First-principles data

MgPtIn (P-62m, no. 189) | r²SCAN | interband ε2 at 3 eV: 4.8 | interband ε2 at 5 eV: 6.0
SrPd2Sn2 (P21/m) | r²SCAN | interband ε2 at 0.5 eV: 46 | interband ε2 at 0.75 eV: 55 | interband ε2 at 1 eV: 39 | interband ε2 at 1.25 eV: 29 | interband ε2 at 1.5 eV: 18 | interband ε2 at 2 eV: 8.7
Ta6NbRu2 (C2/m, no. 12) | r²SCAN | interband ε2 at 0.5 eV: 90 | interband ε2 at 0.75 eV: 67 | interband ε2 at 1 eV: 51 | interband ε2 at 1.25 eV: 42 | interband ε2 at 1.5 eV: 35 | interband ε2 at 2 eV: 29
GaTh4Se3 (Pm-3m, no. 221) | r²SCAN+rVV10 | interband ε2 at 0.5 eV: 56 | interband ε2 at 0.75 eV: 56 | interband ε2 at 1 eV: 28 | interband ε2 at 1.25 eV: 18 | interband ε2 at 1.5 eV: 11 | interband ε2 at 2 eV: 10
Ca2Pt3Ge2 (C2/m, no. 12) | r²SCAN | interband ε2 at 0.5 eV: 67 | interband ε2 at 0.75 eV: 45 | interband ε2 at 1 eV: 34 | interband ε2 at 1.25 eV: 27 | interband ε2 at 1.5 eV: 21 | interband ε2 at 2 eV: 11
Sr2Mg3Al (R-3m, no. 166) | r²SCAN | interband ε2 at 3 eV: 6.6 | interband ε2 at 5 eV: 2.3
Zr2NiSn (P21/m, no. 11) | r²SCAN | interband ε2 at 0.5 eV: 74 | interband ε2 at 0.75 eV: 38 | interband ε2 at 1 eV: 25 | interband ε2 at 1.25 eV: 19 | interband ε2 at 1.5 eV: 18 | interband ε2 at 2 eV: 13
Co3Al4 (R-3m, no. 166) | r²SCAN | interband ε2 at 3 eV: 12 | interband ε2 at 5 eV: 14
AgNiTe (F-43m, no. 216) | r²SCAN | interband ε2 at 0.5 eV: 30 | interband ε2 at 0.75 eV: 19 | interband ε2 at 1 eV: 5.5 | interband ε2 at 1.25 eV: 4.0 | interband ε2 at 1.5 eV: 7.4 | interband ε2 at 2 eV: 5.7
Mg4Zn2In5 (P2/m) | r²SCAN | interband ε2 at 0.5 eV: 166 | interband ε2 at 0.75 eV: 113 | interband ε2 at 1 eV: 69 | interband ε2 at 1.25 eV: 40 | interband ε2 at 1.5 eV: 26 | interband ε2 at 2 eV: 14
Mg5ZnIn6 (Immm, no. 71) | r²SCAN | interband ε2 at 0.5 eV: 73 | interband ε2 at 0.75 eV: 29 | interband ε2 at 1 eV: 31 | interband ε2 at 1.25 eV: 46 | interband ε2 at 1.5 eV: 28 | interband ε2 at 2 eV: 24
YNiRh2 (R-3m, no. 166) | r²SCAN | interband ε2 at 3 eV: 16 | interband ε2 at 5 eV: 6.4